{"compound": "monoclinic C12H16Cl2O2", "space_group": "P2_1/c", "method": "r²SCAN+rVV10 shifted to the HSE06 gap", "n_∞": 1.69, "electronic dielectric constant": 2.87, "refractive index at 589 nm": 1.72, "zero-frequency electronic birefringence Δn(0)": 0.079, "birefringence at 589 nm": 0.087, "Abbe number": 30}
{"compound": "tetragonal Rb2OsF6", "space_group": "I4/mmm", "method": "DFT (r2SCAN)", "formation energy from the elements [eV atom⁻¹]": -2.51}
{"compound": "rhombohedral Sc4Ag2ZnAl", "space_group": "R-3m", "method": "DFT (r2SCAN)", "cell volume per atom [Å3/atom]": 19.6}
{"compound": "K6AuH2F3", "space_group": "C2/m", "method": "r²SCAN + SOC", "SOC-induced valence-band spin splitting [meV]": 0.00, "spin-splitting coefficient α_VB [eV Å]": 0.00, "conduction-band spin splitting Δ_c [meV]": 0.00, "conduction-band spin-splitting coefficient α [eV Å]": 0.00}
{"compound": "rhombohedral BiCu3Se3", "space_group": "R-3", "method": "DFT (r2SCAN)", "mean atoms-in-molecules (AIM) charge on Bi [e]": 1.06, "mean atoms-in-molecules (AIM) charge on Cu [e]": 0.38, "mean atoms-in-molecules (AIM) charge on Se [e]": -0.74}
{"compound": "SrPb3Sn2Se6", "space_group": "C2/m", "system": "119Sn Mössbauer spectrum", "method": "r²SCAN+rVV10", "Sn isomer shift δ (vs. CaSnO3 or SnO2) [mm/s]": 3.78, "nuclear quadrupole splitting of Sn [mm/s]": 0.03, "principal component of the electric field gradient at the tin site [×10²¹ V/m²]": -0.28, "(V_xx − V_yy)/V_zz at the Sn site": 0.93}
{"compound": "Y5Rh2Au", "space_group": "I4/mcm", "method": "DFT (r2SCAN)", "cell volume per atom [Å3/atom]": 24.3}
{"compound": "rhombohedral Ba2Zn15Ga2", "space_group": "R-3m", "method": "DFT (r2SCAN)", "lightness (L*)": 88, "a* coordinate in CIELAB color space": 1, "CIELAB yellow-blue coordinate b*": -2, "CIELAB chroma C*": 2}
{"compound": "monoclinic Tl2LaPuSe4", "space_group": "P2/m", "method": "r²SCAN+rVV10", "mean atoms-in-molecules (AIM) charge on Tl [e]": 0.56, "mean atoms-in-molecules (AIM) charge on La [e]": 1.82, "mean atoms-in-molecules (AIM) charge on Pu [e]": 1.72, "mean atoms-in-molecules (AIM) charge on Se [e]": -1.17}
{"compound": "trigonal VMnAlC", "space_group": "P-3m1", "method": "r²SCAN + SOC", "spin contribution to the magnetization [T]": 0.60}
{"compound": "SrSAt", "space_group": "C2/m", "method": "r²SCAN+rVV10 shifted to the HSE06 gap", "optical absorption edge at 1 μm⁻¹ (direct transitions only) [eV]": 3.54, "computed absorption onset relative to the band gap [eV]": 0.12, "optical absorption edge at 10 μm⁻¹ (direct transitions only) [eV]": 3.67, "direct absorption coefficient at 589 nm [per μm]": 0.00, "theoretical maximum power conversion efficiency of a 0.5 μm thick solar cell from direct absorption [%]": 1.0}
{"compound": "Y3InSe2", "space_group": "Immm", "method": "r²SCAN+rVV10", "ħω_p [eV]": 2.89, "root-mean-square Fermi velocity [×10⁵ m/s]": 6.46, "ρλ [×10⁻¹⁶ Ω m²]": 38.4, "lowest plasma frequency ω_p [eV]": 2.62, "plasma frequency along the direction where it is highest [eV]": 3.11, "product of bulk resistivity and mean free path (ρ_0λ) along the optimal axis [×10⁻¹⁶ Ω m²]": 32.7}